Computed values

P2* → 2 P* on Al/Rh-terminated RhAl(110) was studied in optB88-vdW//rev-vdW-DF2 (remark: not checked against measurements; an adsorbate's atoms are at most weakly bonded to each other), where its ΔEr (each adsorbed species calculated separately) equals 0.23 eV.
wurtzite AlN with 2.08% B on the cation sublattice (stress-free, one quasi-random Al47BN48 cell) was studied in LDA (remark: the same calculation in r2SCAN+rVV10 missed its lab check), where its ordinary component of the high-frequency dielectric tensor, E ⊥ c equals 4.47 and its high-frequency relative permittivity ε∞ along c equals 4.69.
Within r2SCAN ΔSCF, Br on the O site in monoclinic HfO2 (charge +3, on the O site with 3 Hf at 2.04 to 2.14 Å, atom: Br with 2 O at 2.00 to 2.06 Å and 8 Hf at 2.55 to 3.51 Å, part of the defect) (remark: such values missed their lab check, which had only other elements) is found to have a Br 3d binding energy minus that of bromine substituting for oxygen in charge state +1 of 2.12 eV, an initial-state Br 3d binding-energy shift with respect to the Br_O defect with charge +1 of 2.54 eV and a core-hole screening contribution to the Br 3d binding-energy shift with respect to substitutional Br_O with charge +1 of -0.42 eV.
one Nb atom on free-standing pristine monolayer 1H-MoTe2 was studied in r2SCAN+rVV10 (remark: this method missed its lab check), where its binding energy at the most stable site, relative to the free atom (positive = bound) equals 5.23 eV and its energy at the most stable site relative to bulk Nb equals 1.54 eV.
Within CCSD(T)//ωB97X-D3(BJ), ion-pair production in the gas phase (e + RhHF2 → RhF2⁺ + H⁻ + e) (remark: not checked against measurements) is found to have a thermochemical reaction threshold ΔE(0 K) of 12.21 eV.
The band of the O-H stretch of hydrogen-bonded OH bonded to two Al and Hf (2 modes per cell) at the reacting site after the step O-H* + HfCl4 → O-HfCl3* + HCl on OH-terminated α-Al2O3(0001) with 15.3 bridging OH nm⁻² (1.4 nm² cell) was studied in rev-vdW-DF2 (remark: such values missed their lab check in r2SCAN+rVV10; the product may have lower forms), where its intensity-weighted band centre (harmonic) equals 3209 1/cm.
Within HSE06 on r2SCAN geometries, a Zn atom (bonded to 4 O; 3.15 Å from the defect) at an O vacancy holding one H (charge +1; as H on metal; the missing O was bonded to 1 Ga and 2 Zn; nearest metals Ga at 1.7 Å, Zn at 2.0 Å, Ga at 3.0 Å, Zn at 3.1 Å and Ga at 3.7 Å) in low-density amorphous structure of InGaZnO4 at 5.53 grams per cubic centimetre (remark: such values missed their lab check; a learned potential made the glass) is found to have a ⁶⁷Zn NMR quadrupolar coupling parameter C_Q of 34.1 MHz.
Within harmonic transition-state theory on rev-vdW-DF2, splitting of Zn(C2H5)2* into Zn(C2H5)* and C2H5* on the (110) face of molybdenum with preadsorbed fluorine at 10.7 × 10¹⁴ cm⁻² (1.12 nm² cell) (remark: this method missed its lab check on clean surfaces' barriers; the layer has a lower arrangement that the search missed; the layer rearranges into a higher form than its reference, and a lower one may exist; no saddle, as the path falls straight to the products; may be too fast, as any rise to the separated fragments isn't counted) is found to have a log10 of the probability of reaction per impinging gas molecule at 300 °C, provided the layer does not block it of 0.0.
Within rev-vdW-DF2, the ligand-dissociation step W((CH3)3CN)* ⟶ W* + (CH3)3CN* at the W(110) surface (remark: this method missed its lab check; a bond is so stretched that an adsorbate may be little more than its pieces; a ligand is bound by another atom than usual; the saddle has no imaginary mode on a rigid slab; the path may not begin at the reactant's pose) is found to have an energy barrier for the surface reaction from the adsorbed initial state of 0.78 eV.
Within harmonic transition-state theory on rev-vdW-DF2, the reaction Ti(N(CH3)2)CpN* + H* → TiCpN* + HN(CH3)2* on N/Ti-terminated TiN(100) (remark: this method missed its lab check on barriers; the saddle is only one stage's, and another may be higher; a lower minimum than the products' lies just after the saddle; DFT didn't follow the whole path) is found to have a log10 of the reverse rate coefficient in s⁻¹ per surface site at 300 °C, for unit coverages of the reacting species of 7.9.
Within r2SCAN+rVV10//rev-vdW-DF2, the reaction CH3C(CH2)NCHC* → CH2C(CH2)NCHC* + H* on Si-terminated NiSi2(111) (remark: not checked against measurements) is found to have a ΔEr (each adsorbed species calculated separately) of -0.43 eV.
Within optB88-vdW//rev-vdW-DF2, the reaction AlH(dmap)* → AlH* + dmap* on Cu(111) (dmap: 1-dimethylamino-2-propoxide) (remark: this method puts whole depositions too far uphill) is found to have a ΔEr (each adsorbed species calculated separately) of 1.35 eV.
A Ta atom (bonded to 6 N at 2.14 to 2.26 Å; 4.4 Å into the electrode from the electrode's outer plane) in a stack of a-SiO2 between two TaN(001) contacts (4.0 extra O/nm²) was studied in r2SCAN ΔSCF (remark: atoms' shifts narrowly missed their lab check; one small model of the interface), where its Ta 4f chemical shift with respect to TaF5 vapour (solid's binding energy from the Fermi level, vapour's from the vacuum level) equals -11.81 eV and its XPS binding-energy shift of Ta 4f referenced to the average line in the electrode's interior equals 0.01 eV.
Within r²SCAN, an O atom (bonded to 2 Ga and 1 Zn at 1.85 to 1.91 Å) in Ga-Zn-O in the amorphous phase (Ga:Zn at. ratio 5:1) (defect-free, quenched sample 2) (remark: such values missed their lab check; a learned potential made the glass) is found to have a ¹⁷O quadrupolar coupling constant C_Q of 5.53 MHz and an electric field gradient asymmetry parameter of 0.39.
Within HSE, Pd on the Si site in beta-SiC is found to have a most positive thermodynamically stable charge state of 2 e and a lowest value of q among the stable charge states of -1 e.
An O atom (bonded to 3 In; 2.51 Å from the defect) (the higher in coupling of 2 such) at an O vacancy holding two H (charge 0; as two H on metals; the missing O was bonded to 3 In; nearest metals In at 1.7 Å, In at 2.3 Å, In at 2.3 Å, In at 3.1 Å and In at 3.6 Å) in amorphous In-Ga-Zn oxide (In:Ga:Zn = 10:1:1) was studied in LAK on r2SCAN geometries (remark: such values missed their lab check; a learned potential made the glass), where its ¹⁷O quadrupolar coupling constant C_Q equals 4.37 MHz.
A Zr atom (bonded to 6 O at 2.07 to 2.24 Å and 1 N at 2.71 Å; 2.7 Å into the amorphous ZrO2 from the electrode's outer plane) in a stack of a-ZrO2 between two TiN(001) contacts (5.2 extra O/nm²) was studied in r2SCAN ΔSCF (remark: atoms' shifts narrowly missed their lab check; one small model of the interface; the oxide's binding energies are probably too high), where its Zr 3d chemical shift with respect to ZrF4 vapour (solid's binding energy from the Fermi level, vapour's from the vacuum level) equals -8.96 eV.
the aqueous cleavage of the Si-O bond of Si(OSiH3)2(OH)-OH (a cluster model of SiO2) by HF with H3O⁺ (3 further explicit waters, etchant at 1 mol/L, its parts already together, associative path) was studied in DLPNO-CCSD(T)/CBS//B3LYP-D4 plus ωB97M-V/SMD solvation (remark: this method missed its lab check), where its Gibbs free energy barrier at 25 °C (largest rise from the reactants or any preceding minimum) equals 73.8 kJ/mol and its log10 of the per-bond transition state theory rate in s⁻¹ at 25 °C with 1 M preformed etchant complex equals -0.1.
InAg2Mg in Fm-3m was studied in TASK (remark: not checked against measurements; the lattice has imaginary phonons at 295 K in one or more functionals), where its ρ₀ × λ, isotropic constant electron mean free path equals 12.2 ×10⁻¹⁶ Ω m².
Within harmonic transition-state theory on rev-vdW-DF2, H loss from SiHI2* to give SiI2* and H* on Si-terminated C49-TiSi2(021) (a axis shortest, b axis longest) (remark: this method missed its lab check on barriers; an adsorbate has partly split; a lower path, on which other bonds change too, may exist) is found to have a log10 of the reverse rate coefficient in s⁻¹ per surface site at 300 °C, for unit coverages of the reacting species of 6.9.
Within optB88-vdW//rev-vdW-DF2, the reaction CH2NH* → CH2N* + H* on Pt(111) (remark: not checked against measurements) is found to have a ΔEr (each adsorbed species calculated separately) of 0.23 eV.
Within r2SCAN+rVV10, wurtzite-type GaN with zinc substituted on 8.33% and hafnium on 8.33% of the cation sites ((0001) film at 0% biaxial strain, one quasi-random Ga40Zn4Hf4N48 cell) is found to have an average QTAIM atomic charge of Ga of 1.66 e, an average QTAIM atomic charge of Zn of 1.12 e, an average QTAIM atomic charge of Hf of 2.33 e and an average QTAIM atomic charge of N of -1.67 e.
Within scalar-relativistic r2SCAN, an isolated N⁰–Ru⁰ atom pair (lowest electronic state found, spin-unrestricted) is found to have a S² expectation value at an internuclear distance of 1 Å of 0.75, a S² expectation value at an internuclear distance of 1.1 Å of 0.75, a S² expectation value at an internuclear distance of 1.2 Å of 0.75, a S² expectation value at an internuclear distance of 1.3 Å of 0.75 and a S² expectation value at an internuclear distance of 1.4 Å of 0.75.
Within ωB97M-V/SMD//B3LYP-D4, the second TS in the Si-Sn bond-breaking reaction of the SiGeSn model cluster SiH2(OH)-SnH3 with HF2⁻(aq) (3 further explicit waters, etchant at 1 mol/L, direct path with no adduct; at this point: Si-F forms and H transfer) is found to have an IAO net charge q(Si) of the central atom of 1.42 e, a q_IAO(leaving Sn) of -0.08 e and a Wiberg bond index of the forming Si–F bond of 0.20.
Within rev-vdW-DF2, Co(0001) with adsorbed HCl and no other surface species or termination layer (coverage 1.19 per nm², reacted: split into Cl (on Co) and H (on Co), 1 Cl-H bond opened) (remark: the same calculation in r2SCAN+rVV10 missed its lab check; other products may be lower) is found to have a reactive adsorption energy E_ads vs. gas-phase adsorbate (more negative = stronger binding) of -2.03 eV.
Within r2SCAN+rVV10, a vacancy of Pd in free-standing monolayer PdS2 (pentagonal) (remark: not checked against measurements) is found to have a formation energy of the neutral defect relative to bulk fcc Pd of 2.59 eV, a formation energy of the neutral defect under S-rich conditions of 1.94 eV and a formation energy of the neutral defect under Pd-rich conditions of 2.59 eV.
S on the O site in ordered PbZr0.5Ti0.5O3 in R3m (on the 9b site with 1 Ti + 1 Zr neighbours at a mean 2.05 Å) was studied in HSE (remark: an unsure finite-size correction; the host's gap is unsure), where its E(0/6+) - E_VBM equals 1.27 eV and its E_CBM - E(0/6+) equals 2.66 eV.
Within rev-vdW-DF2//r2SCAN+rVV10, the ligand transfer F* + Sn(acac)2 → acac* + SnF(acac), which hands acac to a top Al atom (originally bonded to 5 F) on α-AlF3(11-20) slab (1.39 nm² cell) (remark: r2SCAN+rVV10 missed its lab check on barriers; a higher saddle may lie on the way; a lower path may exist; the saddle may be that of another motion) is found to have an activation energy from the adsorbed state of 1.05 eV, a relative energy of the transition state, with the separated reactants as zero of -0.99 eV and a barrier for the reverse step, starting from an intermediate of 1.03 eV.
the unimolecular gas-phase decomposition of Mo(OH) to Mo + OH was studied in B2GP-PLYP-D3(BJ)//ωB97X-D3(BJ) (remark: not checked against measurements), where its dissociation energy at 0 K equals 3.65 eV.
gaseous Ta(NEt2)2⁻ (triplet, anion of: bis(diethylamido)tantalum) was studied in ωB97X-D3(BJ) (remark: a ground state's spin is unsure), where its charge on the Ta atom from Hirshfeld population analysis (HPA) equals -0.17 e, its Hirshfeld charge on each diethylamido ligand equals -0.41 e, its Hirshfeld spin population ρ_spin(Ta) equals 1.88 and its Hirshfeld spin population on each diethylamido ligand equals 0.05.
O interstitial defect near the interface between SiO2 and the underlying Si3N4 (0.5 Å into the amorphous Si3N4 from interface 1, bonded to 2 Si at charge +1, bonded to 2 Si at charge -2, Fermi level at the VBM of amorphous Si3N4, against O2 molecules) was studied in HISS (remark: one site in one model; not checked against measurements), where its defect formation energy E_f for q = +1 equals -1.80 eV and its defect formation energy E_f for q = 0 equals -1.13 eV.
the second transition state in the aqueous oxidation of the Ge-Si bond of GeH2(SiH3)-SiH3 (a cluster model of SiGe) by HO2⁻ (2 further explicit waters, etchant at 1 mol/L, multistep oxidation; at this point: Ge-O forms, Ge-Si breaks and O-O breaks) was studied in B3LYP-D4/C-PCM, where its Ge–Si distance to the leaving group equals 2.587 Å, its abs(ν_imag) equals 351 1/cm, its r(Ge–O, forming) equals 2.680 Å and its attack angle relative to the bond to the leaving group equals 39 degrees.